First-principles data

[HSE06 ΔSCF on r2SCAN+rVV10 geometries] bare Ge(100), with buckled dimers (p(2×2)), surface Ge atom (bonded to 3 Ge, and to C of the adsorbate; 0.4 Å below the adsorbate-free surface's top heavy atom) beside reacted InMe3 (split into C2H6In (on Ge) and CH3 (on Ge)), coverage 0.78 per nm² (remark: its lab check passed, but had no case like this; a 3p hole stands in for the 3d one; other products may be lower): Ge 3d5/2 BE (vs. E_vac of the adsorbate-free surface, one-point calibration to experiment) = 33.79 eV, Ge 3d5/2 relative binding energy (substrate line set to zero) = -0.04 eV